DFT results

## wurtzite BeO (P63mc), Sc on Be's site, with the pure elements as reservoirs
rev-vdW-DF2 with HSE06 band edges results
remark: not converged with the cell's size; not checked against measurements
midgap formation energy: 2.24 eV
energetically most favorable charge state, Fermi level halfway between VBM and CBM: 1 e

## GaP, defect pair of substitutional magnesium on the gallium site and a phosphorus vacancy, charge -1, spin 1/2, about Cs symmetry, nucleus: P with 4 Ga at 2.36 to 2.41 Å, 2.41 Å from the atom with the most spin
DFT-HSE06 results
remark: the isotropic part lacks core polarization
³¹P Fermi contact hyperfine constant: 59.2 MHz
³¹P dipolar HFC A_dip (A∥ = A_iso + 2A_dip): 7.42 MHz